DFT results

r2SCAN gives CsBaB3O6 in P321 a shear modulus of 15.7 GPa, a Young's modulus of 41.7 GPa, a Poisson ratio of 0.33, a density of 3.88 g/cm³, a hydrostatic bulk modulus of 36.6 GPa and a universal anisotropy index of 2.8.
r2SCAN predicts that YAuPb in F-43m, #216 has a shear modulus of 39.0 GPa, a Young's modulus of 101 GPa, a Poisson ratio of 0.29, a density of 10.4 g/cm³, a hydrostatic bulk modulus of 80.1 GPa and a universal anisotropy index of 0.10.